LaRh3O6 (space group C2/m) was studied in Slack's formula on r2SCAN's elastic constants, where its Slack-model lattice thermal conductivity κ$_{L}$ at 300 K equals 6.2 W/(m·K).
AlS (space group P2/m) was studied in Slack's formula on r2SCAN's elastic constants, where its Slack-model lattice thermal conductivity κ$_{L}$ at 300 K equals 0.5 W/(m·K).
orthorhombic Be$_{5}$Si$_{2}$N$_{6}$ (space group Pmma, No. 51) was studied in Slack's formula on r2SCAN's elastic constants, where its Slack-model lattice thermal conductivity κ$_{L}$ at 300 K equals 57.2 W/(m·K).
monoclinic TlBi$_{3}$Te$_{2}$I$_{6}$ (space group C2, No. 5) was studied in Slack's formula on r2SCAN+rVV10's elastic constants, where its Slack-model lattice thermal conductivity κ$_{L}$ at 300 K equals 0.2 W/(m·K).
Within Slack's formula on r2SCAN's elastic constants, orthorhombic Ge₂IrPtTaTi (space group Pmm2, no. 25) is found to have a Slack-model lattice thermal conductivity κ$_{L}$ at 300 K of 8.9 W/(m·K).
rhombohedral ZnThN$_{2}$ (space group R$\bar{3}$m, No. 166) was studied in Slack's formula on r2SCAN's elastic constants, where its Slack-model lattice thermal conductivity κ$_{L}$ at 300 K equals 3.0 W/(m·K).
Within Slack's formula on r2SCAN's elastic constants, calcite-type AlBO$_{3}$ is found to have a Slack-model lattice thermal conductivity κ$_{L}$ at 300 K of 50.4 W/(m·K).
Within Slack's formula on r2SCAN's elastic constants, hexagonal RaNiO$_{3}$ (space group P6$_{3}$/mmc, No. 194) is found to have a Slack-model lattice thermal conductivity κ$_{L}$ at 300 K of 1.6 W/(m·K).
orthorhombic AlGe$_{2}$Si$_{2}$As (space group Pmn2$_{1}$, No. 31) was studied in Slack's formula on r2SCAN+rVV10's elastic constants, where its Slack-model lattice thermal conductivity κ$_{L}$ at 300 K equals 8.6 W/(m·K).
Within Slack's formula on r2SCAN's elastic constants, monoclinic AgBiS$_{2}$ (space group C2/c, No. 15) is found to have a Slack-model lattice thermal conductivity κ$_{L}$ at 300 K of 0.6 W/(m·K). In experiments on AgBiS2 (phase not stated), the thermal conductivity is 0.68 W/(m K) (298 K, lattice part, n-type).
Within Slack's formula on r2SCAN's elastic constants, rhombohedral RaPbF$_{6}$ (space group R$\bar{3}$, No. 148) is found to have a Slack-model lattice thermal conductivity κ$_{L}$ at 300 K of 2.2 W/(m·K).